DFT results

| Compound | Symmetry | System | Functional | Remark | Highest zone-center phonon [cm-1] |
|---|---|---|---|---|---|
| MgCd2O3 | P-3m1 | - | DFT (r2SCAN) | without LO-TO splitting | 522 |
| SnTa<sub>2</sub> | I4/mmm | - | SOGGA | without LO-TO splitting | 200 |
| ordered SnS<sub>1.5</sub>Te<sub>0.5</sub> | P3m1 | lattice fixed to that of Zr<sub>2</sub>S<sub>3</sub>Te | rVV10 | without LO-TO splitting | 313 |
| VNb<sub>3</sub>Ta<sub>2</sub>C<sub>6</sub> | P3m1 | - | MACE-MPA-0 (machine-learned potential) | without LO-TO splitting | 683 |
| TiVCN | R3m | 5 GPa | hybrid DFT (HSE06) | without LO-TO splitting | 751 |
| chalcopyrite CuBSe<sub>2</sub> | - | -3% biaxial strain parallel to (100) | HISS+SOC | without LO-TO splitting | 661 |
| Ga<sub>2</sub>Si<sub>2</sub>O<sub>7</sub> | C2/m | - | DFT (PBEsol) | without LO-TO splitting | 1192 |
| AgLaSr<sub>2</sub>F<sub>8</sub> | I4/mmm | - | PET-MAD-S 1.6 (machine-learned potential) | without LO-TO splitting | 403 |